PET-OMAD-S (machine-learned potential) predicts that orthorhombic Rb3TaS2Se2 in #42 has a formation energy of -1.17 eV/atom.
r²SCAN predicts that KSO4 in P-1 has a formation energy of -1.59 eV/atom. In the lab, it shows a formation enthalpy of -1918 kJ/mol for K2S2O8 (triclinic, 298 K).
PET-OMAD-S (machine-learned potential) predicts that rhombohedral ordered YSc0.5Ga0.5N2 in #160 has a formation energy of -1.43 eV/atom.
HSE06 predicts that orthorhombic Mn3Zn2Al in #65 has a formation energy of -0.08 eV/atom.
r²SCAN-L predicts that Sr2GaAl in R3m (remark: doubtful: it includes the strain energy of another functional's geometry) has a formation energy of -0.37 eV/atom.
PBEsol gives orthorhombic Y2RhAuAl4 in #38 a formation energy of -0.78 eV/atom.
rMS-RPBEl gives fluorite-type PtSn2 a formation energy of -0.51 eV/atom.
HSE06+D3(BJ) gives rhombohedral Bi2Sb2S3 in #166 a formation energy of -0.33 eV/atom.
vdW-DF3-opt2 predicts that rhombohedral Ti2AlC in #160 (remark: doubtful: it includes the strain energy of another functional's geometry) has a formation energy of -0.76 eV/atom.
PBEsol gives cubic BiAuF6 in #225 (remark: doubtful: a missing or small moment may come from starting with too little spin, or none) a formation energy of -1.59 eV/atom.
AM05 predicts that SrMgPd2Zn in I-4m2 (remark: doubtful: it includes the strain energy of another functional's geometry) has a formation energy of -0.50 eV/atom.
vdW-DF3-opt1 predicts that tetragonal AgTl3P2Se2 in #115 has a formation energy of 0.07 eV/atom.
r²SCAN+D3(BJ) predicts that HfTi3N4Br4 in Pm has a formation energy of -1.75 eV/atom.
r²SCAN predicts that triclinic ordered BaHf0.5Zr0.5SiO5 in #2 has a formation energy of -3.41 eV/atom.
LDA gives monoclinic ordered YAl0.5In0.5O3 in #8 (remark: doubtful: it includes the strain energy of another functional's geometry) a formation energy of -3.36 eV/atom.
RPA@r²SCAN gives YAlCO in P63mc a formation energy of -1.91 eV/atom.
r²SCAN-L predicts that ScTiN in P-6m2 has a formation energy of -1.24 eV/atom.
r²SCAN-L gives tetragonal CdPd5As in #123 a formation energy of -0.37 eV/atom.
HSE06 gives tetragonal GaBF4 in #121 a formation energy of -2.59 eV/atom.
optB88-vdW predicts that tetragonal Sc2SeI4 in #139 has a formation energy of -0.52 eV/atom.
LDA gives Ti2W2GeSi in P4mm a formation energy of -0.40 eV/atom.
LDA gives Pb2CGe in P3m1 a formation energy of 1.02 eV/atom.
MS2 gives tetragonal RbLiMgSe2 in #119 (remark: doubtful: it includes the strain energy of another functional's geometry) a formation energy of -1.38 eV/atom.
PET-OMAD-S (machine-learned potential) predicts that tetragonal V3WRu2 in #123 has a formation energy of -0.23 eV/atom.